DFT results

Q: What does one-shot HSE06 on r²SCAN+rVV10 orbitals and geometries give for an antipolar Pbca HfO2 (100) slab in vacuum (6 cation layers) (surface cell repeated 2 by 1, nothing adsorbed, indexed using cell edges of 10.0, 5.2 and 5.0 Å) (remark: not checked against measurements; the k-mesh can miss a band edge)?
A: The electron affinity (from the bulk band edge, mean of both faces) is 3.26 eV.

Task: estimate the optB88-vdW//r²SCAN+rVV10 result for the reaction [CO2]H* + RuO4 → [CO2]ORuO2(OH)* at a full inhibitor layer of HCOOH (bound by HCOOH + OH* → CHO2* + H2O; 1.4 per nm²) on methylated amorphous SiO2 with 2.8 Si-CH3/nm² and 1.4 OH/nm² (model of SiOCH) (slab cell with a surface area of 1.45 nm²) (remark: not checked against measurements; one patch of a glass that a learned potential made; the slab may have a lower form).
Answer: transition-state energy (relative to the separated reactants) 0.26 eV, activation barrier (from the adsorbed state) 0.88 eV and reaction energy (from the separated reactants to the adsorbed products) -1.68 eV

Q: What does a mean-field microkinetic model on r²SCAN+rVV10//rev-vdW-DF2 (worse than guessing on published processes) give for thermal atomic layer deposition of Ru on Ru(0001) from Ru(PF3)5 and H2O, with Ru(PF3)5 dosed first (doses: 10 Pa for 2 s then 100 Pa for 10 s, with 5 s purges) (remark: this model missed its lab check; no growth of Ru, with solid RuO2 favoured; that may be false, as this functional puts deposition too far uphill)?
A: The net Ru growth per cycle (200 °C) is 0.00 atoms/nm², the net Ru growth per cycle (300 °C) is 0.00 atoms/nm² and the net Ru growth per cycle (400 °C) is 0.00 atoms/nm².

Q: What does r²SCAN+rVV10 give for bis(cyclopentadienyl)ruthenium adsorbed on a full inhibitor layer of butylphosphonic acid (bound by BuPO3H2 → PC4H10O3* + ½ H2; 5.4 per nm²), less one molecule per cell, on clean (111) facet of Cu (slab cell with a surface area of 1.48 nm²) (remark: not checked against measurements; the reference layer relaxed to a lower form)?
A: The molecular adsorption energy (negative if bound) is -0.50 eV.

Task: estimate the r²SCAN+rVV10 result for initially bare amorphous InGaZnO4, after replacing 6.0 O per nm² by 2 Br each (1.16 nm² cell) (remark: a rebuilt layer, which a real surface needn't reach; from a provisional projection; one patch of a glass that a learned potential made).
Answer: mean ICOHP of the intact back bonds to O before the modification (lifted surface Zn bonded to 2 Br of the added atoms) -2.79 eV and mean ICOHP of the intact back bonds to O after the modification (lifted surface Zn bonded to 2 Br of the added atoms) -1.81 eV

Q: What does r²SCAN+rVV10 give for the removal of one surface atom as H2S(g) on H/ML-MoS2 at 11.5 H per nm² (A = 1.40 nm² per surface cell) (remark: not checked against measurements; a rebuilt layer, which a real surface needn't reach; an upper bound)?
A: The removal energy (at the easiest site found, with any ligands taken from the surface) is -0.91 eV.

Task: estimate the r2SCAN result for sulfur on the carbon site neighboring an interstitial hydrogen atom (S_{C}–H_{i}) in 4H-carborundum (4H polytype, charge +1, Cs symmetry, local vibrational mode: the 2nd highest of 3).
Answer: share of the mode's kinetic energy (on the defect's H) 0.94 and angle of the motion from the c axis (for the defect's H) 90 degrees

Task: estimate the r²SCAN+rVV10//rev-vdW-DF2 result for the reaction Ir(C2H4)2(Cp)* → Ir(cyclo[CCHCHCHCH])(C2H4)2* + H* on Ir(211) (remark: this method puts whole depositions too far uphill).
Answer: reaction energy (each species adsorbed separately) -2.19 eV